Formula & Case & Theory & Remark & Result \\
\hline
Ge(111):H (1 H per top Ge) & etch step (*Ge)SiBr3 + HBr(g) → *GeH + SiBr4(g) (HBr breaking the last Si-Ge back bond), lateral cell size: 1.25 nm² & rev-vdW-DF2//r2SCAN+rVV10 & not checked against measurements & adsorption energy before reaction (negative if bound) -0.23 eV; reaction energy (from the separated reactants to the separated products) -0.07 eV \\
(101)-oriented alpha-cristobalite SiO2 with a silanol number of 4.9 OH/nm2 (all single silanols) & reaction O-H* + Ta(OMe)5 → O-Ta(OMe)4* + MeOH (first ligand exchange), computational cell spanning 1.63 nm^2 & HSE06-D3(BJ)//r2SCAN+rVV10 with a ωB97M-V cluster correction & not checked against measurements & adsorption energy before reaction (negative if bound) -1.48 eV; reaction energy (from the separated reactants to the separated products) -1.01 eV; reaction energy (from the separated reactants to the adsorbed products, before desorption) -2.06 eV; desorption energy of the gaseous product 1.04 eV \\